{"compound": "Ga2Pt4ZrMg", "space_group": "Amm2", "method": "r²SCAN", "DOS within ~0.2 eV of EF [states/eV per atom]": 0.328}
{"compound": "Ni3ZrGe2Si2", "space_group": "Pm", "system": "under +5.4% shear between [010] and [100]", "method": "optB88-vdW", "DOS within ~0.2 eV of EF [states/eV per atom]": 0.391}
{"compound": "PbPd5As", "space_group": "P4/mmm", "system": "same cell size and shape as Pd5PbP", "method": "r²SCAN", "DOS within ~0.2 eV of EF [states/eV per atom]": 0.406}
{"compound": "RhAg2Cu2Al5", "space_group": "Cm", "method": "r2SCAN+rVV10", "DOS within ~0.2 eV of EF [states/eV per atom]": 0.259}
{"compound": "MnNiY", "space_group": "Pmma", "method": "r²SCAN", "DOS within ~0.2 eV of EF [states/eV per atom]": 1.152}
{"compound": "La2Cu3Al4Ge", "space_group": "P-4m2", "method": "HSE", "DOS within ~0.2 eV of EF [states/eV per atom]": 0.316}
{"compound": "Ni3Pd3InSn", "space_group": "Pm", "system": "-1% biaxial strain in the (010) plane", "method": "vdW-DF2", "DOS within ~0.2 eV of EF [states/eV per atom]": 0.750}
{"compound": "MgTaRu2", "space_group": "Fm-3m", "method": "GGA-PBEsol", "DOS within ~0.2 eV of EF [states/eV per atom]": 0.744, "Fermi-surface average of vF [10⁵ m/s]": 4.123}